rev-vdW-DF2//r2SCAN+rVV10 gives Rh(111) slab, initially bare, with Br surface coverage of 4.0 atoms per square nanometre (surface area of 0.75 nm² per cell) (remark: r2SCAN+rVV10 missed its lab check on level shifts; r2SCAN+rVV10's magnetism here may be an artefact) an electron work function of 4.88 eV and a Δφ vs. the unmodified surface of -0.56 eV.